Calculated properties

mBEEF run on monoclinic Ga2Al4N3As3 (space group Cm) finished: density of states within about 0.4 eV of the Fermi level = 0.066 states/eV per atom
r2SCAN+D3(BJ) run on triclinic C30H15IN9 (space group P1), pressure: 3 GPa (remark: doubtful: the cell isn't fully relaxed) finished: calculated band gap = 0.00 eV
LAK run on rhombohedral SrTl2Se2O8 (space group R-3m) finished: calculated smallest direct gap = 4.917 eV
HSE06+D3 run on GaNbF8 (space group Amm2), on the lattice of InNbF8 finished: mean distance to the nearest neighbour = 1.832 Å, mean distance from the Ga site to its 6 nearest neighbours = 2.059 Å
WC run on Cd3S2Te (space group P-3m1) finished: density of states within about 0.4 eV of the Fermi level = 0.195 states/eV per atom
r²SCAN run on orthorhombic chromium disilicide (space group Fddd), shear strain of +1.12% between the [010] and [100] directions finished: median energy of the optical transitions = 2.634 eV, energy relative to the unstrained cell = 0.834 meV/atom, shear stress = 2.066 GPa
BEEF-vdW run on InAl3SbAs3 (space group Pmm2) finished: calculated band gap = 0.67 eV
LDA run on rhombohedral Ag2RuBr6 (space group R-3) (remark: doubtful) finished: volume = 23.7 Å³ per atom
r²SCAN run on trigonal CdSnS (space group P3m1), (0001) in-plane biaxial strain of -1.2% finished: strain normal to the (0001) plane = 1.113 %
AM05 run on tetragonal ScCo2Ga2 (space group I4/mmm) finished: density of states within about 0.2 eV of the Fermi level = 0.655 states/eV per atom
r²SCAN run on BaMg2Si2O7 (space group C2/c), -1% uniaxial strain along [100] finished: calculated band gap = 5.48 eV
vdW-DF-cx run on tetragonal Nb5Te2 (space group I4/mmm) finished: density of states within about 0.2 eV of the Fermi level = 0.843 states/eV per atom
PBEsol run on orthorhombic IrAgPtNiAl4 (space group Pmmm) finished: elastic Debye temperature = 350.6 K
r²SCAN run on MgLa2TaO6 (space group R-3) finished: volume = 12.7 Å³ per atom
r²SCAN run on tetragonal Pd10InHgSe2 (space group I4/mmm) finished: volume = 16.6 Å³ per atom
r²SCAN run on orthorhombic ordered Hf0.25Zr0.75O2 (space group C222), in the unit cell of HfTi3O8 finished: mean distance to the nearest neighbour = 1.954 Å, mean distance from the Zr site to its 6 nearest neighbours = 1.995 Å